Simulation summary

- monoclinic HfO₂(001) hydroxylated to 7.6 bridged OH groups/nm², Hf atom (in C7H11HfN; bonded to N and 5 C, and to 3 O of the surface) of the adsorbed product of the step O-H* + O-Hf(C5H5)(NMe2)2* → (O)2Hf(C5H5)(NMe2)* + HNMe2 (earlier: HfCp(NMe2)3 binds at O-H and loses NMe2 as HNMe2), coverage 0.95 × 10¹⁴ cm⁻²: r2SCAN ΔSCF on r2SCAN+rVV10 geometries (remark: its lab check passed, but had no case like this; the product may have lower forms; less sure for a transition metal in a compound) Hf 4f7/2 binding energy shift relative to the substrate peak -0.02 eV, ΔBE_initial(Hf 4f7/2) vs. substrate peak -0.04 eV, final-state contribution to the Hf 4f7/2 core-level shift relative to the substrate peak 0.02 eV